Computed values

## P3Pd3Sr2 (space group Immm, orthorhombic), r²SCAN geometry, a < b < c setting
r²SCAN + Boltzmann transport with a constant relaxation time results
remark: this method missed its lab check on Hall coefficients for a constant mean free path; a component's sign depends on the scattering that is assumed; so anisotropic that a polycrystal's value can lie far from the mean
ordinary Hall coefficient R0 at 295 K in a weak field parallel to a (negative for electron-like carriers): -2.68 ×10⁻¹⁰ m³/C
ordinary Hall coefficient for B ∥ b and ωcτ ≪ 1 at 295 K (RH < 0 for electrons): 5.80 ×10⁻¹⁰ m³/C
initial slope dρ_H/dB of the ordinary Hall resistivity at 295 K for B ∥ c (negative if electron-like): 0.795 ×10⁻¹⁰ m³/C
orientationally averaged weak-field ordinary Hall coefficient at 295 K: 1.30 ×10⁻¹⁰ m³/C

## the gas-phase reaction CoCp(CO)(PH3) → CoCp(CO) + PH3
PBE0-D3(BJ) results
Co-P bond length to the leaving ligand in the reactant: 2.092 Å
total Wiberg-Mayer bond order to the dissociating ligand: 0.66
relaxed force constant of the breaking bond: 210 N/m
q_Bader(LG), reactant (LG = leaving group): 0.15 e
De to unrelaxed fragments: 119 kJ/mol

## clean Ru(0001), N atom (bonded to 2 C and Zr, and to Ru of the surface; one of 3 alike) of intact adsorbed ZrCp(NMe2)3, coverage 0.99 × 10¹⁴ cm⁻²
r²SCAN ΔSCF on r²SCAN+rVV10 geometries results
remark: its lab check passed, but had no case like this
N 1s core-electron binding energy (CEBE) from EF on a scale anchored to one measured line: 398.87 eV

## gaseous TiCl2(NMe2), name: dichloro(dimethylamido)titanium
binary-encounter-Bethe (BEB) theory on Hartree-Fock orbitals with an ωB97M-V threshold results
remark: not checked against measurements; its ionization threshold is unsure; Hartree-Fock's electronic state may differ from DFT's
maximum total electron-impact ionization cross section: 16.6 Å²
electron energy at the ionization cross section maximum: 75 eV

## Na adatom on freestanding monolayer 1T-SnS2
r²SCAN+rVV10 results
remark: a shallow level, mostly set by the cell's size; depends on the cell's size; such values missed their lab check
transition level ε(+/0) measured from the VBM: 1.57 eV
transition level ε(+/0) measured down from the CBM: 0.38 eV
CTL (+1/0) w.r.t. vacuum: -5.54 eV

## wurtzite AlN(0001) thin film sandwiched between MoSi2(110) electrodes under short-circuit conditions, 8 cation planes thick, tetragonal MoSi2 strained to fit the film, abrupt single-domain model
TASK on r²SCAN+rVV10 geometries results
remark: the same calculation in r2SCAN+rVV10 missed its lab check; an electrode reconstructed; includes any change in the interface's bonding
change in electron barrier height on polarisation reversal (pointing away from the electrode minus towards it): 0.09 eV

## ZrO2:Y,Ti (P21/c monoclinic), Y on 6.25% and Ti on 3.12% of cation sites, compensating vacancies on 1.56% of O sites, 0 GPa, Zr29Y2TiO63 quasirandom supercell, single configuration
r²SCAN+rVV10 results
direction-averaged clamped-strain static permittivity: 19.7
smallest principal component of the clamped static dielectric tensor: 16.8
second-largest principal static permittivity at constant strain: 20.3
largest principal static dielectric constant at fixed strain: 22.0

## In vacancy decorated with 2 H atoms near the amorphous Al2O3/amorphous In3GaZn2O8 interface, z = 2.3 Å into amorphous In3GaZn2O8, with z = 0 at interface 1
HISS results
remark: one site in one model; the defect moves or rebonds away from this site; not checked against measurements
total energy gain from adding 2 free H atoms, charge state +1 throughout: 9.69 eV
total detachment energy of 2 H to free atoms, Fermi level at midgap of amorphous In3GaZn2O8: 9.69 eV

## non-crystalline InGaZnO4, O atom (of a hydroxyl; neighbours Ga at 1.87 Å (which has 4 O), Zn at 2.09 Å (4 O), Zn at 2.09 Å (4 O); H at 1.000 Å; 1.0 Å from the defect) at interstitial H (charge +1; as a hydroxyl; nearest metals Ga at 2.5 Å, Zn at 2.5 Å, Zn at 2.5 Å, Zn at 2.6 Å and Ga at 3.0 Å), 1 eV broadening applied, energy calibrant: measured ZnO peak
r²SCAN with a full core hole results
remark: such values missed their lab check; a learned potential made the glass
O K-edge absorption onset at a cross section of 0.25 Mb: 534.36 eV
centre of gravity of the oxygen K-edge X-ray absorption spectrum over 528–548 eV: 539.65 eV
O K-edge NEXAFS peak energy (sole peak): 539.4 eV

## clean Mo(110), ordered monolayer of the phosphonic acid C12H27O3P (R-PO(OH)2 → RPO3* + H2, R = dodecyl), grafting density 4.09 molecules/nm², 2 per simulation cell
rev-vdW-DF2 results
remark: not checked against measurements
energy of reaction per attached molecule starting from the unfunctionalised substrate and the gas (negative if downhill): -4.14 eV
monolayer formation energy per unit area from the uncoated surface and the gas (negative if favourable): -16.9 eV/nm²
work function of the surface without the monolayer: 4.84 eV

## gas-phase EI fragmentation pathway TaCl3Br + e⁻ → TaCl3 + Br⁺ + 2e⁻
CCSD(T)//ωB97X-D3(BJ) results
remark: not checked against measurements; includes a large, rough spin-orbit shift; a ground state's spin is unsure
thermochemical onset at 0 K: 15.27 eV

## RuSi (space group Pm-3m, cubic), O atoms randomly occupying interstitial sites, concentration of 11.8 per 100 host sites
DFT-PBEsol results
remark: many defects may have changed form on relaxing; a cell changed shape, which a film might not allow
density: 8.03 g/cm³
volumetric strain with respect to the ideal crystal with an equal number of sites (error bar of at least 0.5 percentage points): 11.1 %

## cuprite Cu2O, complex of interstitial H and interstitial H (H_{i}–H_{i}), ground-state configuration in each charge state
DD-r²SCAN results
remark: not checked against measurements
trace of the relaxation volume tensor for q = +1, EF at the VBM: 12.7 Å^3
relaxation volume (charge state +1, electron reservoir at the CBM): 16.0 Å^3

## reaction H2O2 + Zn(OH)(OGa(OH)2(H2O))(H2O)2 → Ga(OH)2(OOH)(H2O) + Zn(OH)2(H2O)2 in water, 1 M in pure H2O, no dissociation, no explicit solvent waters
r²SCAN-D4/SMD//B3LYP-D4 results
remark: checked against only a few measurements
ΔG at 25 °C: 79.7 kJ/mol

## alpha-quartz O2Si (space group P3_221, trigonal), vacancy on the O sublattice (V_{O}), net charge +2 e
DFT-r2SCAN results
remark: such values missed their lab check; the frozen core may make Si's shifts 10 to 20% too large
initial-state Si 2p BE shift vs. pristine bulk (one atom, 1.5 Å from defect center): 2.38 eV
initial-state Si 2p BE shift vs. pristine bulk (one atom, 3.1 Å from defect center): 1.43 eV
initial-state Si 2p core-level binding-energy shift relative to the perfect crystal (single atom 3.2 Å from the defect center, lower value of the 2 inequivalent sites at that distance): 1.36 eV
initial-state Si 2p core-level binding energy shift relative to the pristine crystal for an atom 3.2 Å from the defect center (higher value of 2 inequivalent site types at that distance): 1.49 eV
initial-state Si 2p BE shift vs. pristine bulk (one atom, 3.6 Å from defect center): 3.05 eV
initial-state Si 2p BE shift vs. the perfect crystal (avg. of 2 atoms, 4.4 Å from defect center): 2.23 eV

## aqueous-phase [Ru(NH3)(H2O)5]2+, oct., spin mult. 1
B3LYP-D4/C-PCM with no outer waters results
d(Ru–NH3): 2.099 Å
distance from Ru to the nearest coordinated water oxygen: 2.139 Å
longest Ru–O(H2O) bond: 2.183 Å

## β-N4Si3, complex of Ti on the Si site and interstitial H (Ti_{Si}–H_{i}), C1 geometry, q = +1
RPBE at r²SCAN's lattice results
length of the defect's H-N bond: 1.079 Å
H...N separation between the hydrogen of the defect and the closest acceptor it points towards: 1.632 Å

## ZnO (space group P63mc) doped with 2.6×10²¹ cm⁻³ Br (6.25% of the O sublattice), neutral impurities periodically arranged on sites of 3m symmetry, cell dimensions from r2SCAN for the undoped crystal
DFT-r2SCAN results
remark: not checked against measurements
mean Br nearest-neighbour bond length: 2.410 Å
shortest nearest-neighbour bond length at the bromine atom: 2.381 Å
longest bond length around Br: 2.497 Å
Br off-centering distance: 0.17 Å
average nearest-neighbor distance of the replaced atom in the undoped crystal: 1.973 Å

## reaction of Si2H6* with F* to form SiH3SiH2* and HF* on Si-terminated C49-TiSi2(021) (cell with a < c < b)
harmonic transition-state theory on RPBE//rev-vdW-DF2 results
remark: a lower path, on which other bonds change too, may exist
log10 of the forward reaction rate per site in s⁻¹ at unit coverages and 200 °C: -0.2
log10 of the forward reaction rate per site in s⁻¹ at unit coverages and 300 °C: 2.1
log10 of the forward reaction rate per site in s⁻¹ at unit coverages and 400 °C: 3.7
log10 of the site-normalized backward rate constant in s⁻¹ at unit coverages, 300 °C: 5.2

## clean Pt(111), reaction HfCpCl3 → Hf(C5H5)Cl2* + Cl* (HfCpCl3 = trichloro(cyclopentadienyl)hafnium), slab cell with a surface area of 1.07 nm²
RPBE//r²SCAN+rVV10 results
remark: r2SCAN+rVV10 missed its lab check on barriers; its electronic state is in doubt
activation energy from the adsorbed state: 0.19 eV
transition-state energy relative to the separated reactants: 0.82 eV

## HfZrO4 (space group Pc), Al on Hf's site next to a vacancy of O, polar orthorhombic phase, Hf and Zr in alternate (001) planes, charge 0, spin 1/2, on the O site with 2 Hf and 2 Zr at a mean 2.19 Å, about C1 symmetry, nucleus: Zr with 6 O at 2.04 to 2.28 Å, 3.45 Å from the atom with the most spin
DFT-HSE06 results
remark: not checked against measurements
quadrupole interaction constant eQV_zz/h for zirconium-91: 48.8 MHz
electric field gradient asymmetry parameter: 0.62

## cyclopentadienyl adlayer on Si-terminated CoSi2(111), lateral cell area: 1.49 nm²
rev-vdW-DF2 results
remark: a forced packing, past saturation
Φ at 6.1 adsorbates per nm²: 4.02 eV
average Bader charge per adsorbate at a coverage of 6.1 nm⁻²: -0.60 e

## sinoite (N2OSi2), vacancy on the N sublattice (V_{N}), charge 0, spin 1/2, about C1 symmetry, nucleus: Si with 1 O at 1.62 Å and 3 N at 1.72 to 1.73 Å, 3.04 Å from the atom with the most spin
r²SCAN on HSE06 geometries results
remark: a lower, rearranged state exists; the state is in doubt
net unpaired spin inside the atomic Voronoi polyhedron: 0.009 electrons

## gas-phase reaction AsMe2(OiPr) → AsMe2 + OiPr
ωB97M(2)//PBE0-D3(BJ) results
remark: not checked against measurements
reaction enthalpy for bond cleavage at 298 K: 315.9 kJ/mol